{"formula": "tetragonal BaFeRhAs2", "sg": "I-4m2", "xc": "r2SCAN", "mean Bader basin volume (Ba) [Å³]": 26.5, "mean Bader basin volume (Fe) [Å³]": 12.9, "mean Bader basin volume (Rh) [Å³]": 19.5, "mean Bader basin volume (As) [Å³]": 24.1}
{"formula": "triclinic TlAg2MoBr8", "sg": "P-1", "xc": "r2SCAN+U+rVV10", "mean Bader basin volume (Tl) [Å³]": 20.0, "mean Bader basin volume (Ag) [Å³]": 19.9, "mean Bader basin volume (Mo) [Å³]": 15.2, "mean Bader basin volume (Br) [Å³]": 33.2}
{"formula": "monoclinic Rb2UCl4F2", "sg": "C2/m", "xc": "r2SCAN+U", "mean Bader basin volume (Rb) [Å³]": 28.5, "mean Bader basin volume (U) [Å³]": 18.6, "mean Bader basin volume (Cl) [Å³]": 33.9, "mean Bader basin volume (F) [Å³]": 18.3}
{"formula": "orthorhombic Sr3Ni6As4P2", "sg": "Immm", "xc": "r2SCAN", "mean Bader basin volume (Sr) [Å³]": 17.8, "mean Bader basin volume (Ni) [Å³]": 13.0, "mean Bader basin volume (As) [Å³]": 23.2, "mean Bader basin volume (P) [Å³]": 18.0}
{"formula": "rhombohedral ZnF3", "sg": "R-3c", "xc": "r2SCAN", "mean Bader basin volume (Zn) [Å³]": 7.2, "mean Bader basin volume (F) [Å³]": 13.5}
{"formula": "ZnTiN2", "sg": "Pna21", "xc": "r2SCAN", "mean Bader basin volume (Zn) [Å³]": 10.7, "mean Bader basin volume (Ti) [Å³]": 8.4, "mean Bader basin volume (N) [Å³]": 14.4}
{"formula": "hexagonal YScGa6", "sg": "P-6m2", "xc": "r2SCAN", "mean Bader basin volume (Y) [Å³]": 15.6, "mean Bader basin volume (Sc) [Å³]": 12.3, "mean Bader basin volume (Ga) [Å³]": 19.6}
{"formula": "orthorhombic BaRhSn4", "sg": "Cmcm", "xc": "r2SCAN", "mean Bader basin volume (Ba) [Å³]": 26.2, "mean Bader basin volume (Rh) [Å³]": 22.0, "mean Bader basin volume (Sn) [Å³]": 27.0}